| Crystal | Symmetry | System | Method | Median vg of heat-carrying phonons along the direction of lowest κ [km/s] | κ-weighted median phonon lifetime for transport along the least conductive direction [ps] |
|---|---|---|---|---|---|
| CsDySe3Zn | Cmcm | at 600 K | r2SCAN+rVV10 | 1.1 | 7.7 |